H3PO4-promoted aqueous-phase hydrolysis of the Si-O linkage in the SiF3-OSi(OH)F2 cluster representing SiO2, with 3 extra explicit water molecules and 1 M etchant, via an associative route; ωB97M-V/SMD//B3LYP-D4 (remark: this method missed its lab check); complexation free energy at 25 °C (reactant complex minus separated reactants): 3.3 kJ/mol; Gibbs free energy of the first intermediate (adduct) relative to the separated reactants at 25 °C: 7.4 kJ/mol; G(TS2) − G(separated reactants) for H transfer at 25 °C: 8.6 kJ/mol; Gibbs free energy of the second intermediate (adduct) relative to the separated reactants at 25 °C: 0.0 kJ/mol; Gibbs energy of the third reaction intermediate (adduct) minus the summed Gibbs energies of the individual reactants at 25 °C: 32.6 kJ/mol; G_rel of the 4th TS (Si–O bond-breaking step, 25 °C, separated reactants as reference): 37.8 kJ/mol
amorphous SiO2 slab bearing 4.1 OH per square nanometer of surface, band of the Si-O stretch of OH bonded to Si (mixed with the bend of OH bonded to Si; motion of the slab's own bonds; the higher in wavenumber of 2 such; one mode per cell) at the reacting site after the step O-H* + O-SiMe2(NMe2)* → (O)2SiMe2* + HNMe2 (earlier: SiMe2(NMe2)2 binds at O-H and loses NMe2 as HNMe2), A_cell = 1.5 nm²; rev-vdW-DF2 (remark: one small patch, and a learned potential made the glass; the product may have lower forms); average interatomic distance in the bonds that stretch: 1.613 Å
In-Zn-O in the amorphous phase (In:Zn at. ratio 1:2), O atom (bonded to 1 In and 3 Zn; 3.69 Å from the defect) at an O vacancy (charge 0; the missing O was bonded to 2 In and 2 Zn; nearest metals In at 1.8 Å, Zn at 1.8 Å, Zn at 2.5 Å, In at 2.7 Å and Zn at 3.1 Å); HSE06 on r²SCAN geometries (remark: such values missed their lab check; a learned potential made the glass); ¹⁷O C_Q: -2.49 MHz
bixbyite In2O3, substitutional tellurium impurity at the oxygen site (Te_O), net spin moment: 0 μB for charge +4, 1 μB for charge +3; DD-r²SCAN (remark: it has rearranged away from the named sites; one charge is never the lowest (negative U); the host also self-traps holes; from an extrapolated curve; such barriers missed their lab check, and real ones can be far lower); Marcus barrier for hole capture in charge state +3: 0.28 eV
I atom adsorbed on Ru(0001) at a CH2CHCH2 precoverage of 2.9 nm⁻², lateral cell area: 1.02 nm²; r²SCAN+rVV10//rev-vdW-DF2 (remark: the same calculation in rev-vdW-DF2 missed its lab check on clean surfaces); adsorption energy ΔE_ads (exothermic negative): -3.89 eV; E_ads − E_ads(clean surface), positive if weaker: 0.01 eV
4H-SiC, substitutional iridium impurity at the silicon site (Ir_Si), 4H, charge state 0, S = 1/2, hexagonal Si site, approximately Cs symmetry; PBEsol on HSE06 geometries; total carbon spin population: 0.43 electrons; total iridium spin population: 0.32 electrons; total silicon spin population: 0.25 electrons
bare Cu(111), surface Cu atom (bonded to H and 9 Cu; level with the adsorbate-free surface's top heavy atom; one of 3 alike) beside reacted SiH3(OH) (split into H3OSi (on Cu) and H (on Cu)), coverage 1.14 per nm²; r²SCAN on r²SCAN+rVV10 geometries (remark: other products may be lower); ground-state q_Bader(Cu): 0.08 e; final-state partial charge on Cu from Bader analysis, including the charge of the core hole: 0.57 e; spread of initial-state Cu 2p3/2 binding-energy shifts over like sites (maximum minus minimum): 0.06 eV
MgZnSe2 in P-4m2, substitutional silver impurity at the zinc site (Ag_Zn), alloy with an ordered atomic arrangement; DD-RSH-CAM (remark: less sure for a partly filled d or f shell; a charge may not be stable; a lower state may be missing; this method missed its lab check); E(2+/+) - E_VBM: 0.13 eV; E_CBM - E(2+/+): 3.62 eV
bare TiSi2 (001) substrate (C54 phase), Cl atom (bonded to Ti of the surface) of reacted TaCl5 (split into Cl4Ta (on Si and Ti) and Cl (on Ti)), surface coverage 0.64 nm⁻²; r²SCAN ΔSCF on r²SCAN+rVV10 geometries (remark: not checked against measurements; the thin slab distorts; the surface is metastable, as it has a lower form; other products may be lower); ΔEB(Cl 2p3/2) + Φ(adsorbate-free surface), relative to the average over 5 Cl bonded to Ta in gaseous TaCl5: -4.15 eV; initial-state part of the Cl 2p3/2 shift (relative to Cl bonded to Ta in gaseous TaCl5, a mean over 5 such atoms, after adding the adsorbate-free surface's work function): -1.96 eV; final-state (screening) part of the Cl 2p3/2 shift (relative to Cl bonded to Ta in gaseous TaCl5, a mean over 5 such atoms, after adding the adsorbate-free surface's work function): -2.19 eV
parallel bilayer of GaSe-type AlSe on HfSe2 midway between AbC AbbA and AbC BccB stacking, stacking order: bottom → top, anions: uppercase, in-plane lattices: strained to match; rev-vdW-DF2 (remark: not checked against measurements; sensitive to the choice of valence shells); energy relative to AbC AbbA stacking: 22.64 meV per unit cell; interlayer separation measured between the facing planes of atoms: 3.273 Å
a-InGaZnO (In:Ga:Zn = 3:2:1), In atom (bonded to 5 O at 2.07 to 2.19 Å) (the higher in coupling of 2 such), defect-free quenched configuration #6; LAK on r²SCAN geometries (remark: such values missed their lab check, which had only other elements; a learned potential made the glass); ¹¹⁵In quadrupolar coupling constant C_Q: 162 MHz
Ni(111) surface, no adsorbates or surface termination groups, reaction SiH4 → SiH3* + H* (dissociative adsorption), lateral cell area of 0.83 nm²; r²SCAN+rVV10 (remark: not checked against measurements); ΔE_rxn from the separated reactants to the product: -2.45 eV
CdTe in F-43m, shear plane (110), shear direction [1-10], remaining stresses zero; DFT (r2SCAN); minimum acoustic wave modulus ρv_min² (35% shear strain): 3.2 GPa; minimum acoustic wave modulus ρv_min² (45.5% shear strain): 3.9 GPa
Sc-doped, O-deficient tetragonal HfO2 (P42/nmc) with Sc on 6.25% of cation sites and compensating vacancies on 1.56% of O sites, epitaxially strained to the (111) plane of the polar phase at -3% biaxial strain, in its own lowest-energy orientation, single Hf30Sc2O63 SQS; HSE06 on r²SCAN+rVV10 geometries (remark: the same calculation in r2SCAN+rVV10 missed its lab check; the tetragonal cell is distorted, and is tetragonal only on average); relative energy with respect to the ferroelectric Pca2_1 film: -56.5 meV per formula unit
zircon-type ZrSiO4, substitutional selenium impurity at the oxygen site (Se_O); r²SCAN with HSE06 band edges; ZPL energy for electron capture by the +3 charge state: 4.30 eV; relaxation energy E_rel (electron capture, initial charge +3): 0.96 eV; mean energy of the phonons coupled to electron capture by a center of charge +3: 61 meV; lower bound on the Huang–Rhys factor S for electron capture in charge state +3: 15.6; classical electron capture barrier for charge state +3: 2.91 eV; luminescence band width at room temperature for capture of an electron by the defect with charge +3: 0.63 eV
Mo diffusion along the coincidence interface of Ir(111) with O-terminated α-quartz SiO2(0001), matched at 13:4 surface cells, rotated by 13.9°, SiO2 strained by -0.4% and -0.4%; RPBE (remark: the same calculation in r2SCAN missed its lab check; an idealized interface); relative energy of substitutional Mo, referenced to the most stable Mo state there: 0.00 eV; excess energy of the Mo_Ir–V_Ir defect complex over the most favorable Mo state there: 0.28 eV
unsupported (011) nanosheet comprising 8 cationic layers of orthorhombic Pca21-HfO2, polar axis along c, 1×2 supercell, 1 O²⁻ transferred from the negative to the positive surface per 74 Å²; LDA on r²SCAN+rVV10 geometries (remark: not checked against measurements; the bare film is only metastable); energy change relative to the bare film per pair of surface charges added (negative = favorable): -1.294 eV
In-Zn-O in the amorphous phase (In:Zn at. ratio 1:3), Zn atom (neighbours O at 1.96, 2.07 and 2.09 Å; H at 1.67 Å; nearest metal Zn at 2.84 Å; 1.67 Å from the defect) at an O vacancy holding one H (charge -1; as H on metal; the missing O was bonded to 3 In and 1 Zn; nearest metals In at 1.6 Å, In at 2.0 Å, Zn at 2.3 Å, In at 2.7 Å and In at 3.6 Å); LAK ΔSCF on r²SCAN geometries (remark: not checked against measurements; a learned potential made the glass; it may ionize in a larger cell; metals trap two of the electrons, and in HSE06 such forms are almost never as stable as charge +1; without the cell's charged background, about 0.2 eV higher per unit of positive charge); Zn 2p BE shift vs. mean Zn BE of the defect-free film: -0.06 eV
adsorbate-free Mo (110) facet, C atom (bonded to 3 H and N; C-N 1.45 Å) of intact adsorbed Mo(NMe2)4, surface coverage 0.89 nm⁻²; r²SCAN ΔSCF on r²SCAN+rVV10 geometries (remark: not checked against measurements; partly dissociated, with a bond stretched by over 18%); initial-state part of the C 1s shift (relative to C bonded to 3 H and N in gaseous Mo(NMe2)4, after adding the adsorbate-free surface's work function): 2.38 eV
Si2Cl6 on bare θ-TaN(0001) with an Ta outermost layer, adsorbed without dissociation, 1.12/nm²; rev-vdW-DF2 (remark: the surface is metastable, as it has a lower form; at best metastable, as a reacted form is lower in r2SCAN+rVV10); shortest bond length between an Cl atom of the adsorbate and an Ta atom of the surface: 2.67 Å
dissociation step *CHCHCCHCHCHCCO → *CHCHCCHCHCHC + *CO on the (100) facet of Rh; r²SCAN+rVV10//rev-vdW-DF2 (remark: not checked against measurements); ΔEr (each adsorbed species calculated separately): -0.75 eV
aqueous-phase scission of the tantalum–oxygen bond in TaO(OH)2-OTaO(OH)2 (a molecular model for Ta2O5) by NH3, 1 M etchant, 3 extra explicit solvent waters, competing path to the lowest found, bond from metal to incoming group forms first; LC-ωPBE-D3(BJ)/SMD//B3LYP-D4 (remark: this method missed its lab check; the metal has fewer neighbors than in many solids, so may react far more easily than its film; the metal may hold too few waters; ωB97M-V's barriers on metals are below measured ones; forms with a further bridge, which can be much lower, were left out); Gibbs energy of activation at 25 °C taken as the largest increase from the reactants or any preceding minimum: 78.3 kJ/mol
clean NiSi(010) surface (indexed in Pnma with b as the shortest axis), surface Ni atom (bonded to 4 Si, and to N of the adsorbate; 0.2 Å above the adsorbate-free surface's top heavy atom; one of 2 alike) beside intact adsorbed Sn(NMe2)4, surface coverage 0.44 nm⁻²; r²SCAN ΔSCF on r²SCAN+rVV10 geometries (remark: its lab check passed, but had no case like this; the thin slab distorts; the surface is metastable, as it has a lower form; its calibration, in a metal, may not carry over; at best metastable, as a reacted form is lower); BE(Ni 2p3/2) relative to the Fermi edge with single-line experimental calibration: 853.01 eV
m-ZrO2, substitutional selenium impurity at the oxygen site (Se_O), 4-fold Zr-coordinated O site, mean distance 2.21 Å, total magnetic moment 0 μB for q = +4 and 1 μB for q = +3, metastable configuration for q = +3; HISS + one-dimensional multiphonon theory with HSE06 coupling (remark: it has rearranged away from the named sites; one charge is never the lowest (negative U); the carrier changes its orbital on the way; the host also self-traps holes; the repulsion is overstated; depends on where the coupling is taken; such values missed their lab check badly, and real capture can be far faster); hole capture cross section by direct multiphonon emission at room temperature for the defect in charge state +3: 1.4e-24 cm²
gaseous V(SMe)4, name: tetrakis(methanethiolato)vanadium; ωB97M-V//ωB97X-D3(BJ); proportion of V 3d character in the vertically ionised molecular orbital: 88 %; RMS radius of the orbital vacated by vertical ionization: 1.3 Å
zinc-blende-type AlN alloyed with Mg and Zr at cation fractions of 12.5% and 12.5%, respectively, fully relaxed, single Al36Mg6Zr6N48 SQS; DFT-PBEsol (remark: not checked against measurements); total energy difference with respect to the wurtzite phase: 38.9 meV per formula unit
slab of Ge(111) whose top-layer atoms are each capped with one H, etch step (*Ge)SiCl3 + HCl(g) → *GeH + SiCl4(g) (HCl breaking the last Si-Ge back bond), 1.25 nm² slab model; HSE06-D3(BJ)//r²SCAN+rVV10 (remark: r2SCAN+rVV10 missed its lab check on barriers); Ea (from the adsorbed state): 2.10 eV; TS energy relative to isolated reactants: 1.86 eV; ΔE‡_rev (adsorbed products → TS): 2.28 eV; overall activation energy (maximum energy rise from any state to any later state, desorption included): 2.10 eV
c-BAs, substitutional bismuth impurity at the boron site (Bi_B), charge 0, atom: As with 3 B at 2.02 to 2.04 Å and 1 Bi at 2.59 Å, 2.6 Å from the defect; HSE06 ΔSCF on r²SCAN geometries (remark: such values missed their lab check; one k-point can split like atoms by about 0.3 eV); As 3d core-level shift relative to the perfect crystal: -0.63 eV
surface step HfF4* + SiI3* → HfF3* + SiFI3* at the Si-terminated (210) surface of HfSi (axes b < c < a); harmonic transition-state theory on optB88-vdW//rev-vdW-DF2 (remark: the same calculation in rev-vdW-DF2 missed its lab check on barriers; an adsorbate has partly split; close to its periodic image, so may depend on the cell's size; a much lower path may exist; only an estimate, as no saddle converged; further bonds break past the saddle); log10 of the site-normalized forward rate constant in s⁻¹ at unit coverages, 200 °C: -13.9; log10 of the site-normalized forward rate constant in s⁻¹ at unit coverages, 300 °C: -9.2; log10 of the site-normalized forward rate constant in s⁻¹ at unit coverages, 400 °C: -5.9; log10 of the reverse rate coefficient in s⁻¹ per surface site at 300 °C, for unit coverages of the reacting species: -1.2
interstitial H near the interface of Hf0.5Zr0.5O2/SiO2 on Si(001), 0.7 Å into the amorphous SiO2 from interface 2, the first interface of SiO2 with Hf0.5Zr0.5O2, bonded to 1 O at charge +1, bonded to 1 Si at charge -1, Fermi level at the VBM of Si, against H2 molecules; DFT (r2SCAN) (remark: one site in one model; not checked against measurements); defect formation energy E_f for q = +1: -0.12 eV
bare AlN(11-20), neutral As atom on N's site, lateral cell size 1.07 nm²; HSE06-D3(BJ)//r²SCAN+rVV10 (remark: r2SCAN+rVV10 missed its lab check); E_seg(5→1), negative when segregation is favoured: -4.18 eV; segregation energy from the fifth atomic layer to the second atomic layer (negative if favourable): -0.66 eV; segregation energy from the fifth to the third atomic layer, negative if favorable: -0.44 eV; segregation energy from the fifth atomic layer to the fourth atomic layer (negative if favourable): -0.05 eV
antiferrodistortive SrTiO3, defect pair of a substitutional magnesium impurity at the titanium site and an oxygen-site vacancy (Mg_Ti–V_O), charge +1, spin 1/2, on the O site with 4 Sr and 2 Ti at a mean 2.49 Å, about C1 symmetry, nucleus: Sr with 11 O at 2.60 to 2.84 Å, 2.6 Å from the atom with the most spin; PBEsol on HSE06 geometries (remark: this charge is never the stable one; some of the distortion may be the host's own); nuclear quadrupole coupling constant of ⁸⁷Sr: -28.9 MHz; ∫(ρ↑ − ρ↓) dV over the atom's Voronoi cell: -0.002 electrons